According to GGA-PBEsol, B1 AlN has a static permittivity of 18.1. As measured, AlN (wurtzite, P63mc) has a static permittivity of 8.8. According to optB88-vdW, a (010) slab of Cu2NiPt in C2/m (d_slab = 5.3 Å) (remark: doubtful: it includes the strain energy of another functional's geometry) has a surface energy of 2.31 J/m2. At the PBE+rVV10L level, hafnium at the zirconium position in N3TiZr2 in P-3m1 (1/8 substitution) shows a density of states within about 0.4 eV of the Fermi level of 0.345 states/eV per atom. At the r2SCAN+D3(BJ)-ATM level, BaCaHfO6Sn in I-4 shows a mean electron mass of 0.41 m_e. According to PBE+D3(BJ), CGa2S in R3m has a lattice constant a of 3.515 Å and a lattice constant c of 18.39 Å. At the GGA-PBE level, a (110) slab of B3 OZn (d_slab = 4.9 Å) shows a surface energy of 0.91 J/m2. According to HSE, a neutral arsenic-site vacancy (site 1 of 3) in As2Mg3 in P42/nmc (40 atoms/cell) has a calculated widest gap near the Fermi level of 0.538 eV, a calculated gap between filled and empty levels of 0.200 eV, a net spin moment of the cell of 1 μB and a largest spin moment on one atom of 0.032 μB. When undoped As2Mg3 (cubic, Ia-3) is measured, the band gap is 2.6 eV. According to GGA-PBE, a (010) slab of NbO5Ta in P21/m (d_slab = 9.6 Å) has an ionization energy of 6.13 eV. According to optB88-vdW, HfSSe in P3m1 has a calculated band gap of 0.69 eV. According to GGA-PBE, silicon at the indium position (site 3 of 4) in AlAs6GaIn4 in P3m1 (1/12 substitution) (remark: doubtful: it includes the strain energy of another functional's geometry) has a substitution energy of 0.67 eV. According to GGA-PBEsol, a (11-20) slab of Al2As5GaIn2 in R3m (d_slab = 8.3 Å) has a surface energy of 0.61 J/m2. According to HSE06@PBE, a neutral aluminum-site vacancy (site 2 of 6) in Al6N5P in Cm (36 atoms/cell) has a calculated gap between filled and empty levels of 1.362 eV, a net spin moment of the cell of 1 μB and a largest spin moment on one atom of 0.217 μB. At the EAM (force field) level, TiMo5 in P4/mmm shows a volume of 15.8 Å³/atom. According to GGA-PBE, a (010) slab of Ga2InP3 in Imm2 (d_slab = 5.9 Å) has an ionization energy of 5.21 eV. According to r2SCAN+D3(BJ), a sheet of Sn4Se5S3 in Cm (3 layers) has a cleavage energy of 0.32 J/m2. According to GGA-PBE, cadmium at the lithium position in AuLi2P in P63/mmc (1/16 substitution) has a substitution energy of 2.06 eV. At the GGA-PBE level, a (11-20) slab of CuPt-ordered In0.5Al0.5P (d_slab = 10.1 Å) shows an ionization energy of 5.46 eV. According to GGA-PBE, a neutral native titanium interstitial in C2SiTi in R3m (28-atom simulation cell, with respect to the elemental phases) has a defect formation energy of 1.54 eV. At the MACE-MPA-0 (machine-learned potential) level, a (11-20) slab of AlN2W in P3m1 (d_slab = 7.4 Å) shows a surface energy of 1.46 J/m2. According to GGA-PBEsol, a neutral zinc-site vacancy (site 2 of 2) in MgO3Zn2 in P3m1 (+0.75% equibiaxial strain in (0001) ∥ cubic {111}, supercell size: 24 atoms) has a net spin moment of the cell of 2 μB and a largest spin moment on one atom of 0.270 μB. At the GGA-PBE level, Cd5S6Zn in P31m (remark: doubtful) shows a static permittivity of 10.0. According to PET-OMAD-S (machine-learned potential), nitrogen at the germanium position in ordered Ge0.125Si0.875 in Pm (1/4 substitution) has a substitution energy of 0.53 eV. According to GGA-PBEsol, CoMnTiV in P4mm has a calculated band gap of 0.00 eV. At the DFT-LDA level, a sheet of MnBi2P2I2 in R-3m (2 layers) shows a net moment of 0.69 μB/atom.